First-principles data

At the ωB97M-V//ωB97X-D3(BJ) level, gaseous Pd(allyl)⁻ (singlet, rearranged, anion of: (allyl)palladium) shows a S–T gap E_triplet − E_singlet (without ZPVE) of 0.54 eV.

According to ωB97M-V//ωB97X-D3(BJ), gaseous Nb(NtBu)(NEt2)2⁻ (singlet, anion of: (tert-butylimido)bis(diethylamido)niobium) has a S–T gap E_triplet − E_singlet (without ZPVE) of 0.27 eV.